- sapphire (aluminium oxide), substitutional C on the Al site paired with a native O interstitial (C_Al–O_i), charge -1, atom: Al with 6 O at 1.82 to 2.20 Å, 3.2 Å from the defect: PBEsol ΔSCF on r2SCAN geometries (remark: such values missed their lab check, which had only other elements) core-level Al 2p binding-energy shift (relative to the perfect crystal) 0.10 eV
- wurtzite AlN (P63mc), Sc on Al's site, charge 0, atom: Al with 4 N at 1.89 to 1.93 Å, 4.9 Å from the defect: r2SCAN ΔSCF (remark: such values missed their lab check, which had only other elements) core-level Al 2p binding-energy shift (relative to the perfect crystal) 0.15 eV, initial-state part of the Al 2p shift (relative to the perfect crystal) 0.17 eV, final-state (screening) part of the Al 2p shift (relative to the perfect crystal) -0.02 eV